Computed values

| compound | space group | case | method | remark | result |
|---|---|---|---|---|---|
| Ba<sub>2</sub>GaFeO<sub>4</sub>F<sub>2</sub> | I4/mmm, tetragonal | - | LDA | - | spin polarisation near the Fermi level -64.18 %; highest spin moment of any atom 3.241 μ_B |
| CoO<sub>2</sub> | - | sheet, uniaxial ΔL/L<sub>0</sub> = +3.2% along the in-plane direction orthogonal to a shortest lattice vector | LDA | doubtful: the smearing may have much effect on the result | spin polarisation near the Fermi level -57.44 %; highest spin moment of any atom 0.682 μ_B |
| Pb2TiMoO6 | Fm-3m, no. 225 | on the lattice of Ba2TiMoO6 | PBE | doubtful | spin polarisation near the Fermi level 22.45 %; highest spin moment of any atom 0.537 μ_B |
| Cs2NaCoF6 | Fm-3m | - | r2SCAN | - | spin polarisation near the Fermi level -100 %; highest spin moment of any atom 3.123 μ_B |
| VTe<sub>2</sub> | - | sheet | revPBE | - | spin polarisation near the Fermi level 78.08 % |
| CaCu5-type LaNi<sub>5</sub> | - | P = 4 GPa | WC | doubtful: the smearing may have much effect on the result | spin polarisation near the Fermi level -3.13 %; highest spin moment of any atom 0.096 μ_B |
| CrReCo2P2 | Pmn21 | - | LDA | - | spin polarisation near the Fermi level 17.50 %; highest spin moment of any atom 1.611 μ_B |
| MnZn | Pm-3m, cubic | - | PBEsol | doubtful | spin polarisation near the Fermi level -44.56 %; G<sub>Hill</sub> 40.01 GPa; Young's modulus (Voigt–Reuss–Hill average) 109.2 GPa; C<sub>11</sub> 137.5 GPa; C<sub>12</sub> 133.9 GPa; C<sub>44</sub> 124.8 GPa |